Zr2AsTe2 (R-3m) by rev-vdW-DF2 -> net magnetic moment μ 0.0 μ_B/atom
Cs2HfSSe2 (Cmcm) by r2SCAN+rVV10 -> net magnetic moment μ 0.0 μ_B/atom
BiCd2O2(AsO4) (Cmc21) by hybrid DFT (HSE06) -> net magnetic moment μ 0.0 μ_B/atom
Hf3N4Na (R-3m) by DFT (r2SCAN) -> net magnetic moment μ 0.0 μ_B/atom
BeMg2P2 (P3m1) by DFT (r2SCAN) -> net magnetic moment μ 0.0 μ_B/atom
Ca3LiN4Nb (P-1) by DFT (r2SCAN) -> net magnetic moment μ 0.0 μ_B/atom
As3Ca2Mn4P (P4mm) by r2SCAN+rVV10 -> net magnetic moment μ 0.0 μ_B/atom
LiSn (Imma) by DFT (r2SCAN) -> net magnetic moment μ 0.0 μ_B/atom
IOSc (P4/nmm) by HSE06+D3 -> net magnetic moment μ 0.0 μ_B/atom
Au2Sr (Imma) by r2SCAN+rVV10 -> net magnetic moment μ 0.0 μ_B/atom
RhRuTc6 (P-6m2) by DFT (r2SCAN) -> net magnetic moment μ 0.0 μ_B/atom
HSi (Pnma) by DFT (r2SCAN) -> net magnetic moment μ 0.0 μ_B/atom
LiBeF3 (Ama2) by r2SCAN+rVV10 -> net magnetic moment μ 0.0 μ_B/atom
B2O6RaSn (R-3) by r2SCAN+rVV10 -> net magnetic moment μ 0.0 μ_B/atom
Si2CN2H2 (Cmc2_1) by DFT (r2SCAN) -> net magnetic moment μ 0.0 μ_B/atom
PdSSi (P2_13) by DFT (r2SCAN) -> net magnetic moment μ 0.0 μ_B/atom
Be4S5Zn (P2_1) by hybrid DFT (HSE06) -> net magnetic moment μ 0.0 μ_B/atom
CoSb2Zr6 (P-62m) by DFT (r2SCAN) -> net magnetic moment μ 0.0 μ_B/atom
Li2CdSiS4 (Pmn21) by DFT (r2SCAN) -> net magnetic moment μ 0.0 μ_B/atom
AlF6Lu (Pca2_1) by DFT (r2SCAN) -> net magnetic moment μ 0.0 μ_B/atom
Nb2CCl2 (R-3m) by r2SCAN+rVV10 -> net magnetic moment μ 0.0 μ_B/atom
hexagonal NiO3Sr (P6_3/mmc) by r2SCAN+U+rVV10 -> net magnetic moment μ 0.0 μ_B/atom
Cu2LaNaSb2 (P-6m2) by DFT (r2SCAN) -> net magnetic moment μ 0.0 μ_B/atom
O3Sb2 (Pnma) by DFT (r2SCAN) -> net magnetic moment μ 0.0 μ_B/atom